Simulation summary

low-density non-crystalline InGaZnO$_4$ (mass density 5.53 g/cm³), Zn atom (bonded to 4 O and 1 H; to 4 O without the defect; 2.14 Å from the defect) at interstitial H (charge -1; as H on metal; nearest metals Ga at 1.7 Å, Zn at 1.8 Å, Zn at 2.1 Å, Zn at 3.3 Å and Ga at 3.7 Å) by DFT (r2SCAN) (remark: such values missed their lab check; a learned potential made the glass; usually not the lowest form at this charge; includes a lasting rearrangement of the glass) => ⁶⁷Zn NQCC (C_Q) 15.5 MHz, η (EFG) 0.73